With HSE06 on r2SCAN geometries, we obtain for an O atom (neighbours Ga at 1.87 Å (which has 4 O), Zn at 1.90 Å (3 O), Zn at 2.01 Å (5 O), Zn at 2.20 Å (5 O); 3.04 Å from the defect) at an O vacancy (charge +1; the missing O was bonded to 4 Zn; nearest metals Zn at 1.8 Å, Zn at 1.9 Å, Zn at 2.0 Å, Zn at 2.4 Å and Zn at 3.1 Å) in amorphous gallium-zinc oxide (1:5 Ga:Zn) (remark: a learned potential made the glass; this form is never the stable one in HSE06) a s-orbital spin population in the atom's PAW sphere of 0.004 electrons and a p component of the local spin magnetization in the PAW sphere of 0.047 electrons.
Calculations on a Ga atom (neighbours O at 1.88, 1.91 and 1.96 Å; nearest metal Zn at 2.94 Å; 1.93 Å from the defect) with the most spin in its sphere at an O vacancy (charge +1; the missing O was bonded to 1 In, 1 Ga and 1 Zn; nearest metals Ga at 1.9 Å, Zn at 2.0 Å, In at 2.9 Å, Ga at 3.1 Å and Ga at 3.2 Å) in amorphous In-Ga-Zn oxide (In:Ga:Zn = 1:2:1) with HSE06 on r2SCAN geometries (remark: a learned potential made the glass; this form is never the stable one in HSE06) yield a s-orbital spin population in the atom's PAW sphere of 0.125 electrons, a p component of the local spin magnetization in the PAW sphere of 0.109 electrons and an atomic d spin population ρd within the PAW radius of 0.010 electrons.
With DFT (r2SCAN), we obtain for a Ga atom (neighbours O at 1.89, 1.90 and 1.91 Å; nearest metal Zn at 3.02 Å; 1.78 Å from the defect) with the most spin in its sphere at an O vacancy (charge +1; the missing O was bonded to 3 In and 1 Ga; nearest metals Ga at 1.8 Å, In at 2.4 Å, In at 2.4 Å, In at 2.5 Å and Ga at 3.6 Å) in amorphous In-Ga-Zn oxide (In:Ga:Zn = 2:1:2) (remark: a learned potential made the glass; this form is never the stable one in HSE06) a s-orbital spin population in the atom's PAW sphere of 0.118 electrons, a p component of the local spin magnetization in the PAW sphere of 0.112 electrons and an atomic d spin population ρd within the PAW radius of 0.002 electrons.
With LAK on r2SCAN geometries, we obtain for an In atom (neighbours O at 2.07, 2.09, 2.11, 2.18 and 2.25 Å; nearest metal Ga at 3.08 Å; 4.05 Å from the defect) at an O vacancy (charge +1; the missing O was bonded to 1 In and 3 Ga; nearest metals In at 2.0 Å, Ga at 2.1 Å, Ga at 2.2 Å, Ga at 2.4 Å and Ga at 3.1 Å) in amorphous indium-gallium oxide (1:2 In:Ga) (remark: a learned potential made the glass; this form is never the stable one in HSE06) a s-orbital spin population in the atom's PAW sphere of 0.002 electrons, a p component of the local spin magnetization in the PAW sphere of 0.000 electrons and an atomic d spin population ρd within the PAW radius of 0.000 electrons.
Calculations on a Ga atom (neighbours O at 1.83, 1.84 and 1.85 Å; H at 1.86 Å; nearest metal Ga at 2.92 Å; 1.81 Å from the defect) at an O vacancy holding one H (charge 0; as H on metal; the missing O was bonded to 3 Ga; nearest metals Ga at 1.8 Å, Ga at 1.9 Å, Ga at 2.3 Å, Ga at 2.9 Å and Ga at 3.3 Å) in amorphous gallium-zinc oxide (5:1 Ga:Zn) with DFT (r2SCAN) (remark: a learned potential made the glass; this form is never the stable one in HSE06) yield a s-orbital spin population in the atom's PAW sphere of 0.032 electrons, a p component of the local spin magnetization in the PAW sphere of 0.053 electrons and an atomic d spin population ρd within the PAW radius of 0.016 electrons.
With LAK on r2SCAN geometries, we obtain for an O atom (neighbours In at 2.15 Å (which has 6 O), In at 2.22 Å (6 O), Zn at 2.26 Å (3 O), In at 2.45 Å (5 O), In at 2.46 Å (6 O); 2.69 Å from the defect) at an O vacancy holding one H (charge 0; as H on metal; the missing O was bonded to 1 In and 2 Zn; nearest metals Zn at 1.3 Å, Zn at 2.1 Å, In at 2.1 Å, Ga at 3.1 Å and Zn at 3.7 Å) in low-density a-InGaZnO4 model with ρ = 5.53 g·cm⁻³ (remark: a learned potential made the glass; it may ionize in a larger cell; this form is never the stable one in HSE06) a s-orbital spin population in the atom's PAW sphere of 0.015 electrons and a p component of the local spin magnetization in the PAW sphere of 0.082 electrons.
Calculations on an In atom (neighbours O at 2.08, 2.09, 2.18, 2.20 and 2.31 Å; H at 2.02 Å; nearest metal Zn at 3.00 Å; 2.02 Å from the defect) at interstitial H (charge 0; as H on metal; nearest metals Zn at 1.7 Å, In at 2.0 Å, Zn at 2.8 Å, Zn at 2.9 Å and Zn at 3.0 Å) in amorphous In-Ga-Zn oxide (In:Ga:Zn = 2:1:3) with DFT (r2SCAN) (remark: a learned potential made the glass; the structure isn't a minimum in HSE06; this form is never the stable one in HSE06) yield a s-orbital spin population in the atom's PAW sphere of -0.004 electrons, a p component of the local spin magnetization in the PAW sphere of 0.005 electrons and an atomic d spin population ρd within the PAW radius of 0.020 electrons.
Calculations on a Ga atom (neighbours O at 1.86, 1.89 and 1.93 Å; nearest metal Zn at 2.80 Å; 1.69 Å from the defect) with the most spin in its sphere at an O vacancy (charge +1; the missing O was bonded to 3 Ga; nearest metals Ga at 1.7 Å, Ga at 2.4 Å, Zn at 3.3 Å, Zn at 3.4 Å and Ga at 3.5 Å) in amorphous gallium-zinc oxide (2:1 Ga:Zn) with LAK on r2SCAN geometries (remark: a learned potential made the glass; this form is never the stable one in HSE06) yield a s-orbital spin population in the atom's PAW sphere of 0.165 electrons, a p component of the local spin magnetization in the PAW sphere of 0.114 electrons and an atomic d spin population ρd within the PAW radius of 0.001 electrons.
With LAK on r2SCAN geometries, we obtain for an In atom (neighbours O at 2.04, 2.07, 2.09 and 2.10 Å; nearest metal Ga at 3.17 Å; 2.56 Å from the defect) at an O vacancy (charge +1; the missing O was bonded to 3 In and 1 Ga; nearest metals In at 1.9 Å, In at 2.1 Å, Ga at 2.4 Å, In at 2.6 Å and In at 3.8 Å) in amorphous In-Ga oxide (In:Ga = 1:1) (remark: a learned potential made the glass; this form is never the stable one in HSE06) a s-orbital spin population in the atom's PAW sphere of 0.002 electrons, a p component of the local spin magnetization in the PAW sphere of 0.001 electrons and an atomic d spin population ρd within the PAW radius of 0.003 electrons.
With LAK on r2SCAN geometries, we obtain for an O atom (neighbours Ga at 1.88 Å (which has 5 O), Ga at 1.89 Å (3 O), Ga at 1.95 Å (6 O); 3.36 Å from the defect) at an O vacancy (charge +1; the missing O was bonded to 2 Ga; nearest metals Ga at 1.9 Å, Ga at 2.9 Å, Ga at 3.1 Å, Ga at 3.4 Å and Ga at 3.5 Å) in amorphous Ga2O3 (remark: a learned potential made the glass; this form is never the stable one in HSE06) a s-orbital spin population in the atom's PAW sphere of 0.005 electrons and a p component of the local spin magnetization in the PAW sphere of 0.070 electrons.
With DFT (r2SCAN), we obtain for an In atom (neighbours O at 2.16, 2.18, 2.19, 2.20, 2.24 and 2.45 Å; nearest metal Zn at 2.96 Å; 4.02 Å from the defect) at an O vacancy (charge +1; the missing O was bonded to 1 In and 3 Zn; nearest metals Zn at 1.6 Å, In at 2.1 Å, Zn at 2.1 Å, Zn at 2.5 Å and Zn at 3.1 Å) in amorphous indium-zinc oxide (1:3 In:Zn) (remark: a learned potential made the glass; it may ionize in a larger cell; this form is never the stable one in HSE06) a s-orbital spin population in the atom's PAW sphere of 0.004 electrons, a p component of the local spin magnetization in the PAW sphere of 0.000 electrons and an atomic d spin population ρd within the PAW radius of 0.000 electrons.
With HSE06 on r2SCAN geometries, we obtain for an O atom (neighbours Zn at 1.99 Å (which has 4 O), In at 2.07 Å (4 O), In at 2.17 Å (6 O); 2.83 Å from the defect) at an O vacancy (charge +1; the missing O was bonded to 2 In and 1 Ga; nearest metals In at 2.1 Å, Ga at 2.5 Å, In at 2.6 Å, Zn at 3.1 Å and In at 4.0 Å) in amorphous In-Ga-Zn oxide (In:Ga:Zn = 1:1:2) (remark: a learned potential made the glass; this form is never the stable one in HSE06) a s-orbital spin population in the atom's PAW sphere of 0.006 electrons and a p component of the local spin magnetization in the PAW sphere of 0.050 electrons.
Calculations on a Ga atom (neighbours O at 1.80, 1.83 and 1.84 Å; nearest metal Ga at 2.60 Å; 1.94 Å from the defect) at an O vacancy (charge +1; the missing O was bonded to 3 Ga; nearest metals Ga at 1.6 Å, Ga at 1.9 Å, Ga at 2.7 Å, Zn at 3.2 Å and Zn at 3.2 Å) in amorphous gallium-zinc oxide (1:1 Ga:Zn) with HSE06 on r2SCAN geometries (remark: a learned potential made the glass; this form is never the stable one in HSE06) yield a s-orbital spin population in the atom's PAW sphere of 0.041 electrons, a p component of the local spin magnetization in the PAW sphere of 0.087 electrons and an atomic d spin population ρd within the PAW radius of 0.018 electrons.
With LAK on r2SCAN geometries, we obtain for an In atom (neighbours O at 2.10, 2.18, 2.18, 2.22, 2.25 and 2.34 Å; nearest metal Zn at 2.98 Å; 3.66 Å from the defect) at interstitial H (charge 0; as H on metal; nearest metals Zn at 1.7 Å, In at 1.9 Å, In at 3.4 Å, In at 3.5 Å and Zn at 3.6 Å) in a-InGaZnO (In:Ga:Zn = 3:1:1) (remark: a learned potential made the glass; the structure isn't a minimum in HSE06; this form is never the stable one in HSE06) a s-orbital spin population in the atom's PAW sphere of -0.002 electrons, a p component of the local spin magnetization in the PAW sphere of -0.002 electrons and an atomic d spin population ρd within the PAW radius of 0.001 electrons.
Calculations on a Ga atom (neighbours O at 1.84, 1.85 and 1.86 Å; nearest metal Zn at 2.62 Å; 3.08 Å from the defect) with the most spin in its sphere at an O vacancy holding one H (charge 0; as H on metal; the missing O was bonded to 2 Ga and 2 Zn; nearest metals Zn at 1.8 Å, Zn at 2.2 Å, Ga at 2.7 Å, Ga at 3.1 Å and Ga at 3.4 Å) in a-InGaZnO (In:Ga:Zn = 1:3:6) with HSE06 on r2SCAN geometries (remark: a learned potential made the glass; this form is never the stable one in HSE06) yield a s-orbital spin population in the atom's PAW sphere of 0.119 electrons, a p component of the local spin magnetization in the PAW sphere of 0.107 electrons and an atomic d spin population ρd within the PAW radius of 0.012 electrons.
With LAK on r2SCAN geometries, we obtain for an O atom (neighbours Ga at 1.81 Å (which has 4 O), Ga at 1.84 Å (4 O), In at 2.45 Å (5 O); 2.97 Å from the defect) at an O vacancy (charge +1; the missing O was bonded to 2 In and 2 Ga; nearest metals In at 2.0 Å, In at 2.4 Å, Ga at 2.4 Å, Ga at 2.7 Å and Zn at 3.1 Å) in a-InGaZnO (In:Ga:Zn = 2:3:1) (remark: a learned potential made the glass; it may ionize in a larger cell; this form is never the stable one in HSE06) a s-orbital spin population in the atom's PAW sphere of 0.006 electrons and a p component of the local spin magnetization in the PAW sphere of 0.039 electrons.